DFT results

Task: estimate the DFT-HSE06 result for BaCo(SeO4)2 (R-3).
Answer: calculated E_gap 4.24 eV